Calculated properties

compound & space group & case & experimental value & method & remark & computed band gap [eV] \\
\hline
Sc2S3 & Fddd & under biaxial strain of +2.4% in the (001) plane, other dimensions fixed & unstrained Sc2S3 (Fddd): band gap 2.8 eV & DD-PBE0 & - & 2.06 \\
GeF4 & I-43m & - & - & HSE06+D3 & - & 8.16 \\
K5AuAs2 & R-3m & - & - & rev-vdW-DF2 & - & 0.67 \\
Nb5Ni2 & I4/mmm & - & - & DFT (r2SCAN) & - & 0.00 \\
IrRhNiAg & Cmm2 & - & - & HSE12s & - & 0.00 \\
LiZn2ScO4 & I-42m & - & - & AM05 & - & 2.76 \\
Ag2InGaSeTe3 & P1 & P1-type order, 50% pairs of dissimilar atoms & - & DFT (r2SCAN) & doubtful: the gap is so narrow that the bands may be crossed or inverted & 0.02 \\
Sr2ScAuO6 & Fm-3m & at 9 GPa & - & PBEsol0 & - & 4.20 \\
Zn2InP2 & I4/mmm & - & - & r2SCAN-L & - & 0.00 \\
C14H24Si2 & C2/m & under an applied pressure of 1.5 GPa & - & non-SCC DFTB+LJ (tight binding) & - & 5.49 \\
V15Ta & Cmmm & - & - & DFT (LDA) & - & 0.00 \\
1T-ZrTe2 & P-3m1 & -1% [11-20] uniaxial strain & - & rev-vdW-DF2 & - & 0.00 \\
C2H7N3Se2 & P-1 & - & - & DD-r2SCANH & - & 2.39 \\
Cr2ZrTiN4 & C2/m & ++− spin pattern & - & LDA (VWN) & - & 0.00 \\
ScAuIn5 & P4/mmm & -2% [001] uniaxial strain & - & HLE17 & - & 0.00 \\
MnGe4 & Fmmm & - & - & DFT-PBEsol & - & 0.00 \\